Simulation summary

Y2RhAl8 (P4/mmm) by DFT (LDA) → near-Fermi-level density of states (DOS, window half-width ≈ 0.4 eV) 0.304 states/eV per atom
VIrRhCo (P2/m) by DFT-HSE06 → near-Fermi-level density of states (DOS, window half-width ≈ 0.4 eV) 0.390 states/eV per atom